crystal & system & theory & remark & result \\
\hline
interstitial H in the near-interface region of the HfO$_{2}$/Ga-terminated GaAs(001) system & 0.1 Å into the amorphous HfO2 from interface 2, the lower cation-terminated (001) face of GaAs against HfO2, bonded to 1 O at charge +1, bonded to 1 Ga + 1 Hf at charge -1 & TASK & one site in one model; a metastable level in HSE06; the H stays a proton, with its electrons on the stack's own atoms; the same calculation in HSE06 missed its lab check & Fermi level position above the GaAs VBM where the stable charge state changes between +1 and 0 1.45 eV; Fermi level position above the GaAs VBM where the stable charge state changes between 0 and -1 0.34 eV \\
As dangling bond (backed by two Ga and one As) with added F near the interface of Al2O3 on As-terminated GaAs(001) & 1.2 Å into the GaAs from interface 2, the lower As-terminated (001) face of GaAs against Al2O3 & TASK & one site in one model; a lower structure may be missing; the passivant doesn't stay bonded at the defect; the defect moves or rebonds away from this site; its depth differs with its charge; the same calculation in HSE06 missed its lab check & Fermi level position above the GaAs VBM where the stable charge state changes between 0 and -2 0.15 eV \\
P-vacancy defect near the interface of a pseudomorphically strained In$_{0.5}$Ga$_{0.5}$P epilayer on GaAs(001) & 0.7 Å into the In0.5Ga0.5P from interface 1, at a site bonded to 3 Ga + 1 In & HSE06 & one site in one model; not converged with the cell's size; this method missed its lab check & Fermi level position above the GaAs VBM where the stable charge state changes between 0 and -1 0.70 eV; E$_{c}$ − E(0/-1), GaAs 0.55 eV; Fermi level position above the In$_{0.5}$Ga$_{0.5}$P VBM where the stable charge state changes between 0 and -1 1.06 eV; E$_{c}$ − E(0/-1), In$_{0.5}$Ga$_{0.5}$P 0.70 eV \\